First-principles data

cyclo-CCH₂CHCHCCH₂CHCH adsorbed on Rh(100) | rev-vdW-DF2 | closest C(ads)–Rh(surf) contact 2.01 angstrom | longest intra-adsorbate C-C bond length 1.53 angstrom